First-principles data

At the DFT (r2SCAN) level, Ti<sub>2</sub>Ba<sub>3</sub>O<sub>7</sub> (#42) shows a maximum longitudinal piezoelectric coefficient e<sub>33</sub>* of 4.78 C/m², a maximum longitudinal piezoelectric strain constant of 62.6 pC/N, a largest shear piezoelectric strain coefficient of 135 pC/N, an absolute value of the hydrostatic piezoelectric charge coefficient of 25.7 pC/N, a maximum longitudinal piezoelectric voltage coefficient of 93.7 mV m/N and a (k_t²)_max of 33.1 %.